Calculated properties

monoclinic Ge₃Li₂N₄O in Cm by r2SCAN+rVV10 => mass per unit volume 4.68 g/cm3, ΔE vs. competing phases 34 meV per atom, cohesive energy per atom 4.56 eV/atom
tetragonal CsCuF₄ in I4/mcm by r2SCAN+rVV10 => mass per unit volume 4.68 g/cm3, ΔE vs. competing phases 22 meV per atom, cohesive energy per atom 3.64 eV/atom
orthorhombic Li₄LuNaO₈Si₂ in Pbcm by r2SCAN meta-GGA => mass per unit volume 4.10 g/cm3, ΔE vs. competing phases 14 meV per atom, cohesive energy per atom 5.56 eV/atom
rhombohedral AuNa₃Se₂ in R3̄c by r2SCAN+rVV10 => mass per unit volume 4.65 g/cm3, ΔE vs. competing phases -31 meV per atom, cohesive energy per atom 3.10 eV/atom